| compound | symmetry | case | functional | calculated direct gap Eg^dir [eV] |
|---|---|---|---|---|
| Na₂Zn₃Se₄O₁₂ | C2/c | - | PBE0 | 6.08 |
| marcasite-type ruthenium diarsenide | Pnnm | at the r2SCAN geometry | r²SCAN0 | 2.34 |